crystal	symmetry	theory	remark	energy of formation [eV per atom]
ordered Ta0.5Nb0.5As0.5P0.5	Cm, no. 8	r²SCAN+rVV10	-	-0.91
SnAs2S2Te2	R3m, no. 160	MACE-MPA-0 (machine-learned potential)	doubtful: it includes the strain energy of another functional's geometry	-0.05
Rh2CuAl4	P4/mmm, no. 123	PBEsol+SOC	doubtful: it includes the strain energy of another functional's geometry	-0.65
RhPTe	P213, no. 198	LAK	doubtful: it includes the strain energy of another functional's geometry	-0.47